DD-RSH-CAM gives the Co_Y defect in YAl3N4 (space group Cm) (chemically ordered alloy) a nearest-neighbour Co–N distance, charge state -1 of 2.01 Å and a Co dopant offset from the lattice site at q = -1 of 0.06 Å.